Simulation summary

| Crystal | Space group | System | Functional | Remark | Result |
|---|---|---|---|---|---|
| germanium | - | carbon-vacancy complex, at the measured lattice, charge -3, spin 1/2, about Cs symmetry, nucleus: Ge with 4 Ge at 2.45 to 2.46 Å, 5.8 Å from the atom with the most spin, mean of 2 alike | DD-PBE0 on HSE06 geometries | - | net spin on the atom (in its Voronoi cell) 0.015 electrons |
| gallium phosphide | - | oxygen at the phosphorus position next to silicon at the gallium position, charge -1, spin 1/2, about C1 symmetry, nucleus: P with 4 Ga at 2.35 to 2.57 Å, 2.57 Å from the atom with the most spin | DD-PBE0 on HSE06 geometries | this charge is never the stable one | net spin on the atom (in its Voronoi cell) 0.041 electrons |
| 4H-silicon carbide | - | antisite carbon on the silicon sublattice next to vanadium at the silicon position, 4H polytype, charge 0, spin 1/2, on the quasi-cubic site of Si and the quasi-cubic site of Si, about C1 symmetry, nucleus: Si with 4 C at 1.87 to 1.89 Å, 3.14 Å from the atom with the most spin | r2SCAN on HSE06 geometries | - | net spin on the atom (in its Voronoi cell) 0.012 electrons |
| cubic yttrium oxide | Ia-3 | calcium at the yttrium position next to hafnium at the yttrium position, charge -1, spin 1/2, on the Y site with 6 O at a mean 2.28 Å and the Y site with 6 O at a mean 2.28 Å, about C1 symmetry, nucleus: Y with 6 O at 2.24 to 2.38 Å, 3.79 Å from the atom with the most spin | HSE | - | net spin on the atom (in its Voronoi cell) 0.129 electrons; net s spin on the atom (in its PAW sphere) 0.005 electrons; net p spin on the atom (in its PAW sphere) 0.019 electrons; net d spin on the atom (in its PAW sphere) 0.060 electrons; net f spin on the atom (in its PAW sphere) 0.004 electrons |
| gallium arsenide | - | titanium interstitial defect, charge +1, spin 3/2, about Td symmetry, nucleus: Ga with 4 As at 2.45 to 2.46 Å, 8.39 Å from the atom with the most spin, mean of 24 alike | r2SCAN on HSE06 geometries | - | net spin on the atom (in its Voronoi cell) 0.002 electrons |
| monoclinic hafnium oxide | - | lutetium at the hafnium position next to sulfur at the oxygen position, charge 0, spin 1/2, on the O site with 3 Hf at a mean 2.08 Å, about C1 symmetry, nucleus: Lu with 6 O at 2.14 to 2.31 Å and 1 S at 2.89 Å, part of the defect, 2.89 Å from the atom with the most spin | DD-PBE0 on HSE06 geometries | this charge is never the stable one | net spin on the atom (in its Voronoi cell) 0.021 electrons |
| monoclinic ZrO2 | P21/c | Nb on Zr's site next to Si on Zr's site, charge -1, spin 1, about C1 symmetry, nucleus: Zr with 7 O at 2.07 to 2.26 Å, 3.45 Å from the atom with the most spin | r2SCAN on HSE06 geometries | - | net spin on the atom (in its Voronoi cell) 0.010 electrons |
| silicon | - | substitutional boron next to substitutional tellurium, charge 0, spin 1/2, about Cs symmetry, nucleus: Si with 4 Si at 2.36 Å, 8.13 Å from the atom with the most spin | DD-PBE0 on HSE06 geometries | the cell is far too small for this state; sensitive to the k-mesh | net spin on the atom (in its Voronoi cell) 0.005 electrons |
| gallium nitride | - | phosphorus at the nitrogen position next to a nitrogen interstitial, charge 0, spin 1/2, about Cs symmetry, nucleus: P with 1 N at 1.61 Å and 4 Ga at 2.17 to 2.67 Å, part of the defect and with the most spin | PBEsol on HSE06 geometries | - | net spin on the atom (in its Voronoi cell) 0.538 electrons |
| hexagonal La2O3 | P-3m1 | Y on La's site next to Y on La's site, charge -1, spin 1/2, about C1 symmetry, nucleus: La with 7 O at 2.35 to 2.89 Å, with the most spin | r2SCAN on HSE06 geometries | the defect's images may have set the spin's place | net spin on the atom (in its Voronoi cell) 0.101 electrons |
| cubic diamond (carbon) | - | substitutional sulfur next to substitutional silicon, charge -1, spin 1/2, about Cs symmetry, nucleus: Si with 3 C at 1.72 to 1.73 Å and 1 S at 1.93 Å, part of the defect, 2.73 Å from the atom with the most spin | r2SCAN on HSE06 geometries | - | net spin on the atom (in its Voronoi cell) 0.011 electrons |
| rutile tin dioxide | P4_2/mnm | cobalt at the tin position, charge 0, spin 1/2, about D2h symmetry, nucleus: Sn with 6 O at 2.06 to 2.07 Å, 5.85 Å from the atom with the most spin, mean of 4 alike | r2SCAN on HSE06 geometries | - | net spin on the atom (in its Voronoi cell) 0.000 electrons |
| HZO | Pc | fluorine at the oxygen position next to yttrium at the hafnium position, polar orthorhombic phase, Hf and Zr in alternate (001) planes, charge +1, spin 1/2, on the O site with 2 Hf and 1 Zr at a mean 2.11 Å, about C1 symmetry, nucleus: Hf with 7 O at 2.00 to 2.25 Å, 3.13 Å from the atom with the most spin | r2SCAN on HSE06 geometries | a lower, rearranged state exists | net spin on the atom (in its Voronoi cell) -0.006 electrons |
| zinc-blende InP | F-43m | O on P's site next to interstitial H, charge +1, spin 1/2, about C3v symmetry, nucleus: P with 4 In at 2.54 to 2.56 Å, 3.98 Å from the atom with the most spin, mean of 3 alike | DD-PBE0 on HSE06 geometries | this charge is never the stable one | net spin on the atom (in its Voronoi cell) 0.056 electrons |
| rutile titanium dioxide | - | palladium at the titanium position, charge -1, spin 1/2, about D2h symmetry, nucleus: Ti with 6 O at 1.88 to 2.01 Å, 2.91 Å from the atom with the most spin, mean of 2 alike | HSE | - | net spin on the atom (in its Voronoi cell) 0.017 electrons; net d spin on the atom (in its PAW sphere) 0.018 electrons |
| hafnium silicate | I4_1/amd | lanthanum at the hafnium position next to titanium at the hafnium position, charge +1, spin 1, about C1 symmetry, nucleus: Si with 4 O at 1.60 to 1.64 Å, 1.64 Å from the atom with the most spin | HSE | - | net spin on the atom (in its Voronoi cell) -0.008 electrons; net s spin on the atom (in its PAW sphere) -0.003 electrons; net p spin on the atom (in its PAW sphere) -0.007 electrons; net d spin on the atom (in its PAW sphere) 0.001 electrons |
| β-silicon nitride | - | iridium at the silicon position, charge -2, spin 1/2, about C1 symmetry, nucleus: Si with 4 N at 1.66 to 1.78 Å, 2.78 Å from the atom with the most spin | HSE | the ground state is unsure | net spin on the atom (in its Voronoi cell) 0.032 electrons; net s spin on the atom (in its PAW sphere) -0.001 electrons; net p spin on the atom (in its PAW sphere) 0.002 electrons; net d spin on the atom (in its PAW sphere) 0.008 electrons |
| β-gallium oxide | C2/m | fluorine at the oxygen position next to iron at the gallium position, charge +1, spin 5/2, on the O site with 3 Ga at a mean 1.91 Å and the Ga site with 6 O at a mean 2.00 Å, about C1 symmetry, nucleus: F with 2 Ga at 1.92 to 2.20 Å and 1 Fe at 2.19 Å, part of the defect, 2.19 Å from the atom with the most spin | PBEsol on HSE06 geometries | - | net spin on the atom (in its Voronoi cell) 0.049 electrons |
| α-quartz silica | P3_221 | gallium at the silicon position next to a lithium interstitial defect, charge -1, spin 1/2, about C1 symmetry, nucleus: Si with 4 O at 1.58 to 1.64 Å, 3.39 Å from the atom with the most spin | DD-PBE0 on HSE06 geometries | this charge is never the stable one | net spin on the atom (in its Voronoi cell) 0.002 electrons |